DFT results

formula	symmetry	theory	result
Pd9Zn2Bi	P4/mmm	DFT-r2SCAN	mean Bader effective charge QB of Pd -0.21 e; mean Bader effective charge QB of Zn 0.57 e; mean Bader effective charge QB of Bi 0.72 e
KAuCl2 (potassium gold chloride)	R-3m	r2SCAN+rVV10	mean Bader effective charge QB of K 0.87 e; mean Bader effective charge QB of Au 0.28 e; mean Bader effective charge QB of Cl -0.58 e
FeNiSb6 (iron nickel antimonide)	C2/m	DFT-r2SCAN	mean Bader effective charge QB of Fe -0.11 e; mean Bader effective charge QB of Ni -0.28 e; mean Bader effective charge QB of Sb 0.06 e
C14H10N6O4Zn	Cc	r2SCAN+rVV10	mean Bader effective charge QB of Zn 1.39 e; mean Bader effective charge QB of C 0.36 e; mean Bader effective charge QB of O -1.25 e; mean Bader effective charge QB of N -0.54 e; mean Bader effective charge QB of H 0.18 e
MnUTe3 (manganese uranium telluride)	Cmcm	r2SCAN+rVV10	mean Bader effective charge QB of Mn 0.99 e; mean Bader effective charge QB of U 1.70 e; mean Bader effective charge QB of Te -0.90 e
SrCa2Pd8Pt intermetallic	R-3m	DFT-r2SCAN	mean Bader effective charge QB of Sr 1.42 e; mean Bader effective charge QB of Ca 1.40 e; mean Bader effective charge QB of Pd -0.42 e; mean Bader effective charge QB of Pt -0.85 e
PdSe2 (palladium selenide)	Pnnm	DFT-r2SCAN	mean Bader effective charge QB of Pd 0.21 e; mean Bader effective charge QB of Se -0.11 e
Y6CuAl5 intermetallic	Cmmm	DFT-r2SCAN	mean Bader effective charge QB of Y 1.39 e; mean Bader effective charge QB of Cu -1.23 e; mean Bader effective charge QB of Al -1.42 e